Sb(0001) on Ta2C(01−11) / r2SCAN+rVV10 / work of interfacial separation per unit area: 1.41 J m⁻² / equilibrium wetting angle θeq: 0 degrees / equilibrium interface separation deq: 2.31 Å
film of Pm-3m TiIr3(100) on Pnma SrZrO3(101) / r2SCAN+rVV10 (remark: this method failed a lab check: work of separation) / interface separation energy: 2.02 J m⁻²
film of P6/mmm SrPd5(10-10) on Fm-3m SnTe(111) / r2SCAN+rVV10 (remark: this method failed a lab check: work of separation) / interface separation energy: 2.12 J m⁻²
film of I4/mmm WSi2(001) on R3m InGaZnO4(11-20) / r2SCAN+rVV10 (remark: this method failed a lab check: work of separation) / interface separation energy: 2.45 J m⁻²
Cmcm MgTi2O5(001) on P-4m2 CdZnTe2(100) [zincblende (110)] / r2SCAN+rVV10 / interface separation energy: 0.39 J m⁻² / shortest nearest-neighbour distance across the interface: 2.26 Å / interfacial dipole shift: -1.39 eV
film of I4/mcm Zr2Si(101) on Pmn21 Te2SO7(010) / r2SCAN+rVV10 (remark: this method failed a lab check: work of separation) / interface separation energy: 1.13 J m⁻²
film of P63/mmc Zr(0001) on Immm Sr2PdO3(001) / r2SCAN+rVV10 (remark: this method failed a lab check: work of separation) / interface separation energy: 2.48 J m⁻²
film of Fm-3m HfO2(110) on P21/c La2SiO5(100) / r2SCAN+rVV10 / interface separation energy: 1.39 J m⁻² / shortest nearest-neighbour distance across the interface: 2.10 Å / interfacial dipole shift: 0.78 eV
film of P4/mbm V3B2(100) on Pnnm FeP2(001) / r2SCAN+rVV10 (remark: this method failed a lab check: work of separation) / interface separation energy: 5.38 J m⁻²
film of Fm-3m Ag(100) on Pca21 PtGeSe(010) / r2SCAN+rVV10 (remark: this method failed a lab check: work of separation) / interface separation energy: 1.32 J m⁻²
film of Pnma ZrPtGe(001) on F-43m SiC(110) / r2SCAN+rVV10 (remark: this method failed a lab check: work of separation) / interface separation energy: 2.79 J m⁻²
Mg(0001) on B-ended ScB2(11−21) (aluminium diboride structure) / r2SCAN+rVV10 / work of interfacial separation per unit area: 2.62 J m⁻² / work of adhesion Wad (at most 2γ_metal): 1.33 J m⁻² / equilibrium wetting angle θeq: 0 degrees / equilibrium interface separation deq: 1.51 Å